Simulation summary

DFT-PBEsol run on rhombohedral AlYCO (space group R-3m) finished: hole conductivity effective mass (directional harmonic mean) = 0.403 m_e, VRH shear modulus G = 108.2 GPa, Hill Young's modulus EH = 265.6 GPa, single-crystal elastic constant C11 = 311.0 GPa, single-crystal elastic constant C12 = 76.96 GPa